First-principles data

tetragonal TiTa2B2 (space group P4/mbm), (101) facet by r²SCAN → surface energy 3.39 J/m²
BaNb7O9 (space group P4/mmm), (001) surface by GGA-PBEsol → surface energy 1.05 J/m²
tetragonal Ca7Sb3O2 (space group I4/mmm), (107) facet by r²SCAN → surface energy 0.65 J/m²
rhombohedral Pd4Zn (space group R-3m), (01-12) facet by r2SCAN+rVV10 → surface energy 1.88 J/m²